First-principles data

The reaction O-AlEt2* + H → O-AlEt* + C2H6 (ligand's removal by a hydrogen atom; following O-H* + AlEt3 → O-AlEt2* + C2H6; the grafted Al is bonded to one O and one OH of the surface) on α-cristobalite SiO2(101) surface with 4.9 single silanol groups/nm² (1.63 nm² surface cell) was studied in r2SCAN+rVV10 (remark: not checked against measurements), where its transition-state energy above the adsorbed reactants equals 0.83 eV, its energy of the activated complex with the isolated reactants taken as zero equals 0.77 eV, its reverse activation energy relative to the adsorbed products equals 2.06 eV and its largest energy rise from any state to any later state along the reaction coordinate, including product desorption equals 0.83 eV.

Within DFT (r2SCAN), a Zn atom (bonded to 4 O; to 5 O without the defect; 2.30 Å from the defect) at an O vacancy (charge +2; the missing O was bonded to 1 Ga and 3 Zn; nearest metals Zn at 2.3 Å, Zn at 2.4 Å, Zn at 2.6 Å, Ga at 3.0 Å and Zn at 3.4 Å) in amorphous In-Ga-Zn oxide (In:Ga:Zn = 2:1:3) (remark: such values missed their lab check; a learned potential made the glass) is found to have a ⁶⁷Zn quadrupole coupling C_Q (eQV_zz/h) of -16.0 MHz and a η (EFG) of 0.30.

AsH3 adsorbed on the hydroxylated bixbyite Y2O3 (111) surface (3.1 bridging OH nm⁻²) (adsorbed as the whole molecule, 0.52 per square nanometre) was studied in HSE06-D3//r2SCAN+rVV10 (remark: not checked against measurements), where its binding energy to the surface (negative if bound) equals -0.58 eV.

Cl-substituted a-InGaZnO4 (initially bare, 6.0 O nm⁻² replaced, 2 Cl for each) (surface unit cell of 1.16 nm²) was studied in r2SCAN+rVV10 (remark: a rebuilt layer, which a real surface needn't reach; one patch of a glass that a learned potential made), where its ΔE_vac vs. the unmodified surface (referenced to the potential deep in the slab) equals 1.41 eV.

an O vacancy near the interface of SiO2 on Si0.5Ge0.5(001) strained to Si (5.7 Å into the amorphous SiO2 from interface 1, total charge 0, reaction: Si-Si + H2 → Si-H + H-Si) was studied in r2SCAN+rVV10 (remark: one path at one site in one model; not checked against measurements), where its energy at the top of the minimum-energy path relative to the unreacted neutral site and isolated H2 equals 2.15 eV and its final-state energy relative to the isolated neutral site and gas-phase H2 equals -1.22 eV.

Within DFT (PBEsol), TiO2 in the rutile structure with 4 P in place of Ti and 1 vacant Ti site for every 12 formula units (stress-free C2 phase, most stable arrangement tested, ideal rutile frame with a ≤ b, single-domain state at fixed strain and 0 K) (remark: the same calculation in r2SCAN+rVV10 missed its lab check; the rutile cell is partly reconstructed; undoped rutile TiO2 comes out much too soft) is found to have an ε_r along c between E = −1 and +1 MV/cm of 23.2, a P_ind along c (E = 1 MV/cm) of 1.97 μC/cm² and a dielectric energy density at an applied field of 1 MV/cm in the c direction of 0.98 J/cm³.

Within G0W0@ωB97X-D3(BJ)//ωB97X-D3(BJ), gaseous W(CO)4(CNMe) (name: tetracarbonyl(methyl isocyanide)tungsten) (remark: not checked against measurements) is found to have a negative of the energy of occupied level 19 relative to vacuum, counted from the highest, degenerate levels grouped of 32.9 eV and a negative of the energy of occupied level 20 relative to vacuum, counted from the highest, degenerate levels grouped of 33.8 eV.

Within transition-state theory on ωB97M-V//r2SCAN+rVV10, the reaction C3H8(g) → CH(CH3)2* + H* (dissociative adsorption; CH(CH3)2 goes to the Al atom and H to the N atom) at two bonded surface atoms (bare Al and bare N) on clean AlN(10-10) surface (surface cell area 1.23 nm²) (remark: r2SCAN+rVV10 missed its lab check on barriers) is found to have a common logarithm of the barrier-crossing frequency per free site, in s⁻¹, from the gas at 1 Torr and 1100 °C of 0.7, a common logarithm of the barrier-crossing frequency per free site, in s⁻¹, from the gas at 1 Torr and 1350 °C of 1.0, a common logarithm of the barrier-crossing frequency per free site, in s⁻¹, from the gas at 1 Torr and 1600 °C of 1.2, a lg(k/s⁻¹), adsorbed state → TS, at 1100 °C of 9.3, a lg(k/s⁻¹), adsorbed state → TS, at 1350 °C of 9.8 and a lg(k/s⁻¹), adsorbed state → TS, at 1600 °C of 10.2.

The complex formed by a N dopant on an O site and a N dopant on an O site in monoclinic HfO2 (O sites with 4 Hf ligands, mean bond length 2.20 Å, and 4 Hf ligands, mean bond length 2.20 Å, net spin moment 1 μB when the charge is -1 and 0 μB when it is -2, metastable geometry at charge -2) was studied in hybrid DFT (HSE06) (remark: one charge is never the lowest (negative U); the pair isn't bound at some charges), where its (1−/2−) level relative to the valence band maximum equals 2.01 eV and its (1−/2−) level's depth below the conduction band minimum equals 3.71 eV.

Re diffusion by exchange with a vacancy in WC (P-6m2) (on the W sublattice, in a pair with one W vacancy) was studied in PBEsol on r2SCAN geometries (remark: the same calculation in r2SCAN missed its lab check), where its extrinsic diffusion activation energy (fixed vacancy concentration) equals 4.09 eV.

Within r2SCAN+rVV10//rev-vdW-DF2, RhCl(CO)2* dissociation to Rh(CO)2* + Cl* on Al/Rh(111) with 11.9 Al atoms/nm² (1.01 nm² surface supercell) (remark: the same calculation in rev-vdW-DF2 missed its lab check on clean surfaces' barriers; a bond is so stretched that an adsorbate may be little more than its pieces; an adsorbed state may be short-lived; it may split as it lands; the search may have missed a lower arrangement of the layer; the slab's lower magnetic state isn't used) is found to have an energy barrier for the surface reaction from the adsorbed initial state of 0.04 eV.

A Zn atom (bonded to 4 O; 3.50 Å from the defect) at an O vacancy (charge 0; the missing O was bonded to 3 In; nearest metals In at 1.9 Å, In at 1.9 Å, In at 2.3 Å, Zn at 3.5 Å and Zn at 3.5 Å) in amorphous In-Ga-Zn oxide (In:Ga:Zn = 3:1:2) was studied in DFT (r2SCAN) (remark: not checked against measurements; a learned potential made the glass; with the core hole its sign may differ), where its Zn 1s binding energy shift without final-state effects, relative to the Zn average in the defect-free film equals 0.23 eV and its initial-state Zn 1s core-level binding energy shift relative to the same atom in the defect-free structure equals -0.06 eV.